La5Ta2O12 (lanthanum tantalum oxide) (C2/m, No. 12)
functional: r2SCAN
net magnetic moment: 0.0 μB per atom

post-perovskite CaSnO3, hole transport
functional: r²SCAN + spin-orbit coupling
highest power factor over relaxation time (300 K): 33 ×10¹⁰ W/(m K² s)
highest power factor over relaxation time (600 K): 46 ×10¹⁰ W/(m K² s)
highest power factor over relaxation time (900 K): 48 ×10¹⁰ W/(m K² s)

Cu2InAlTe4 (copper indium aluminum telluride) (I-42m, No. 121)
functional: r²SCAN+rVV10
formation energy: -0.4 eV per atom

AgGaTe2 (I-42d)
functional: r²SCAN+rVV10
compliances at 0 K (S11 + S12): 21.0 1/TPa
compliances at 0 K (S13): -14.6 1/TPa
compliances at 0 K (S33): 36.9 1/TPa

Ba2GeO4 (P21/c, No. 14)
functional: r2SCAN
strongest Raman line: 753 cm-1
strongest Raman line percent of area: 30
strongest Raman line efficiency: 100 ×10⁻⁹ per cm per sr
total Raman efficiency: 350 ×10⁻⁹ per cm per sr
mean electronic permittivity: 3.45

Sr6HoSc(BO3)6 (R-3, No. 148), evaluated at temperature T = 600 K
functional: r2SCAN
lattice thermal conductivity (a): 1.0 W/(m K)
lattice thermal conductivity (b): 1.0 W/(m K)
lattice thermal conductivity (c): 1.2 W/(m K)

Cu2B2Se3S (C2), at 600 K
functional: r2SCAN
cubic forces at classical thermal displacements percent of harmonic: 23
four phonon percent of heat carrying phonons scattering: 11
tunnelling percent of conductivity: 7

Mg2Ni3O8 (magnesium nickel oxide) (C2/m, No. 12), evaluated at temperature T = 600 K
functional: r²SCAN+U
cubic forces at classical thermal displacements percent of harmonic: 19
four phonon percent of heat carrying phonons scattering: 10
tunnelling percent of conductivity: 5